DFT results

PPt$_8$Y$_2$ (Cm, No. 8), neutral N in an interstitial position (N$_{i}$), cell size N$_{atoms}$ = 33 by r2SCAN+SOC -> average DOS within approximately ±0.4 eV of the Fermi level 0.428 states/eV per atom
Ca4Cu (Pm-3m), Au substituting for Cu, 1 in 8 by r2SCAN-L (remark: doubtful) -> average DOS within approximately ±0.4 eV of the Fermi level 1.033 states/eV per atom
Hf$_3$Se$_6$Te$_2$Ti (P2/m, No. 10) by HSE06+D3(BJ) -> average DOS within approximately ±0.4 eV of the Fermi level 0.151 states/eV per atom
D022 Al$_3$Ti (I4/mmm, No. 139), vanadium atom occupying an Al lattice site (site 2 of 2), 1 out of 27 by PBEsol -> average DOS within approximately ±0.4 eV of the Fermi level 0.517 states/eV per atom
C$_2$GaMo$_2$Ti (P6$_3$/mmc, No. 194), Li atom occupying a Ga lattice site (LiGa), 1 out of 8 by HISS -> average DOS within approximately ±0.4 eV of the Fermi level 0.311 states/eV per atom
GeNi$_2$ (P6$_3$/mmc, No. 194) by SCAN -> average DOS within approximately ±0.4 eV of the Fermi level 0.559 states/eV per atom
Hf4IrAu (P4/mmm), In substituting for Au, 25% In by HSE06 -> average DOS within approximately ±0.4 eV of the Fermi level 0.415 states/eV per atom
Al$_2$C$_4$Ta$_5$Zr (P$\bar{3}$m1, No. 164), Hf atom occupying a Ta lattice site (HfTa) (site 3 of 3), 1 out of 20 by HISS -> average DOS within approximately ±0.4 eV of the Fermi level 0.221 states/eV per atom
CaPd$_6$Y (P$\bar{6}$m2, No. 187), neutral antisite Ca on the Pd sublattice (CaPd) (site 2 of 2), cell size N$_{atoms}$ = 24 by SCAN+rVV10 -> average DOS within approximately ±0.4 eV of the Fermi level 0.373 states/eV per atom
AgCu2Al (P4mm), neutral Ag-on-Cu antisite (8-fold site), 32-atom cell by r²SCAN -> average DOS within approximately ±0.4 eV of the Fermi level 0.252 states/eV per atom
Cu$_8$Ni$_4$Sr (C2/m, No. 12) by BEEF-vdW -> average DOS within approximately ±0.4 eV of the Fermi level 0.590 states/eV per atom
Rh$_3$Ti (P6$_3$/mmc, No. 194) by optB88-vdW -> average DOS within approximately ±0.4 eV of the Fermi level 0.870 states/eV per atom
C$_2$MoSiTi$_2$ (P6$_3$mc, No. 186), Al atom occupying a Ti lattice site (AlTi) (3-fold site), 1 out of 16 by r²SCAN -> average DOS within approximately ±0.4 eV of the Fermi level 0.321 states/eV per atom
AsBa$_2$ (I4/mmm, No. 139), Sn atom occupying an As lattice site (SnAs), 1 out of 10 by LDA -> average DOS within approximately ±0.4 eV of the Fermi level 0.524 states/eV per atom
FePt2Ni (P4/mmm) by PBEsol -> average DOS within approximately ±0.4 eV of the Fermi level 0.944 states/eV per atom, spin polarization around the Fermi energy -51.61 %, max. atomic spin moment m$_s$ 3.179 Bohr magnetons
LaCu4Al8 (C2/m), Cd substituting for Al (14-fold site), 1 in 16 by rev-vdW-DF2 -> average DOS within approximately ±0.4 eV of the Fermi level 0.269 states/eV per atom
NbRh (Pmma, No. 51) by SCAN+rVV10 -> average DOS within approximately ±0.4 eV of the Fermi level 0.835 states/eV per atom
NPtRhSr$_2$ (P4/mmm, No. 123), O atom occupying a N lattice site (ON), 25% O-doped by r²SCAN -> average DOS within approximately ±0.4 eV of the Fermi level 0.315 states/eV per atom
Nb3Se4 (P63/m), P substituting for Se (6-fold site), 1 in 24 by GFN1-xTB (tight binding) -> average DOS within approximately ±0.4 eV of the Fermi level 0.988 states/eV per atom
C$_5$MoNbW$_3$ (P3m1, No. 156) by HSE12s -> average DOS within approximately ±0.4 eV of the Fermi level 0.236 states/eV per atom
AgGa$_2$La$_8$ (P$\bar{1}$, No. 2), neutral missing Ga atom (VGa), cell size N$_{atoms}$ = 33 by r²SCAN -> average DOS within approximately ±0.4 eV of the Fermi level 1.121 states/eV per atom
Al$_5$Ta$_4$ (I4/mmm, No. 139), Zn atom occupying an Al lattice site (ZnAl) (next to 8 Al and 4 Ta), 1 out of 15 by HSE06 -> average DOS within approximately ±0.4 eV of the Fermi level 0.291 states/eV per atom
PSb$_3$Zr$_5$ (P6$_3$/mcm, No. 193), neutral missing Sb atom (VSb), cell size N$_{atoms}$ = 36 by PBEsol -> average DOS within approximately ±0.4 eV of the Fermi level 0.573 states/eV per atom
ScPd5Si (P4/mmm), neutral Sc vacancy, 28-atom cell by PBEsol -> average DOS within approximately ±0.4 eV of the Fermi level 0.447 states/eV per atom
Cu$_3$La$_2$PdZn$_4$ (P$\bar{4}$m2, No. 115), Au atom occupying a Cu lattice site (AuCu) (5-fold site), 1 out of 12 by PBEsol -> average DOS within approximately ±0.4 eV of the Fermi level 0.659 states/eV per atom
ordered Ge$_{3.5}$Si$_{1.5}$C$_2$ (Cm, No. 8) by LDA -> average DOS within approximately ±0.4 eV of the Fermi level 0.152 states/eV per atom
Al$_2$Cu$_3$Ti (P6$_3$/mmc, No. 194) by BEEF-vdW -> average DOS within approximately ±0.4 eV of the Fermi level 0.478 states/eV per atom
CuGaMn$_4$Se$_8$ (I$\bar{4}$m2, No. 119) by LDA -> average DOS within approximately ±0.4 eV of the Fermi level 0.441 states/eV per atom, spin polarization around the Fermi energy 58.96 %, max. atomic spin moment m$_s$ 4.110 Bohr magnetons
ordered MoP$_{0.75}$As$_{1.25}$ (Cm, No. 8), neutral missing As atom (VAs) (site 5 of 5), cell size N$_{atoms}$ = 36 by r²SCAN -> average DOS within approximately ±0.4 eV of the Fermi level 0.400 states/eV per atom
Ti6PtNiSi8 (Pm), neutral Pt-on-Si antisite (site 4 of 8), 32-atom cell by optB86b-vdW -> average DOS within approximately ±0.4 eV of the Fermi level 0.647 states/eV per atom
Ge$_2$Ta (P3$_2$12, No. 153), Sb atom occupying a Ge lattice site (SbGe), 1 out of 18 by r²SCAN -> average DOS within approximately ±0.4 eV of the Fermi level 0.301 states/eV per atom
Au$_2$BiIn$_2$Sn (Cm, No. 8) by PBEsol -> average DOS within approximately ±0.4 eV of the Fermi level 0.424 states/eV per atom, energy relative to the composition-weighted average of AuInBi and AuInSn in their R$\bar{3}$m forms 3.328 meV/atom